First-principles data

Within r2SCAN meta-GGA, Hg4P2BrCl [I-4] is found to have a hole effective mass mh* harmonically averaged over directions of 0.756 m0.